Simulation summary

Formula	Symmetry	System	Theory	Remark	Result
Sc2GeTe4	I-4m2	(100) surface, 5.8 Å film	r2SCAN	-	VBM depth below vacuum 5.08 eV
monoclinic Sr4Si3GeF4	Pm	-	HSE06	-	calculated band gap E_g 0.93 eV
orthorhombic Rb2AgNbS4 (rubidium silver niobium sulfide)	Fddd	(010) slab, 13.5-Å-thick slab	HISS+SOC	-	calculated band gap E_g 3.02 eV
(10-10)-oriented C14 ZrV2 surface	-	13.4-Å-thick slab	BEEF-vdW	-	DOS within ~0.2 eV of E_F 1.594 states/eV per atom
face-centered cubic Pd	-	W_Pd center, 1 out of 27	HSE06	-	DOS within ~0.4 eV of E_F 1.046 states/eV per atom
(100)-oriented tetragonal Sr5Se4Te surface	I4/m	14.9-Å-thick slab	HSE06	-	surface formation energy 0.50 J m⁻²
rhombohedral Ag2Cu5 intermetallic	R-3m	(11-20) slab, 4.0-Å-thick slab	r2SCAN	doubtful	DOS within ~0.2 eV of E_F 0.257 states/eV per atom
tetragonal Rh2PdSi2 (rhodium palladium silicide)	P4/mbm	-	r2SCAN+D3(BJ)-ATM	doubtful: it includes the strain energy of another functional's geometry	E_f -0.77 eV per atom
A15 Nb3Si	Pm-3n	Sn substituting for Nb, 1 in 24	r2SCAN	-	energy of substitution 0.57 eV
monoclinic Pb2Sn4ZnHgSe8	C2/m	-	r2SCAN	-	theoretical density 7.051 g/cc; nearest-neighbor distance averaged over all atoms 2.914 Å; unit-cell edge length a 14.53 Å; cell length b 8.438 Å; length of lattice vector c 8.365 Å; cell angle beta (conventional cell) 124.9 degrees
Cs2Al2P2S	C2/m	(110) surface, 11.2 Å film	HSE06	-	nearest-neighbor distance averaged over all atoms 2.612 Å; film thickness t from the outermost nuclear positions 11.14 Å; smallest interatomic separation 2.229 Å
orthorhombic KNa2P (potassium sodium phosphide)	Pmmn	-	HSE06	-	volume per atom 28.1 A^3/atom
RbYTl2I6	R3	-	HSE06	-	volume per atom 49.9 A^3/atom
monoclinic YZr5N6 (yttrium zirconium nitride)	C2/m	(010) slab, 14.6-Å-thick slab	r2SCAN+SOC	-	E_vac − E_F 2.59 eV
trigonal Ba8S7O	P-3m1	-	SevenNet-l3i5 (machine-learned potential)	-	shear sound speed (polycrystalline) 2.009 km/s; Θ_D (elastic) 211.3 K
IrCoAl2 intermetallic	-	slab model of the (110) surface, approximately 10 Å thick, with Cu on the outermost Al sites	PBEsol	-	magnetization M 0.11 μB/atom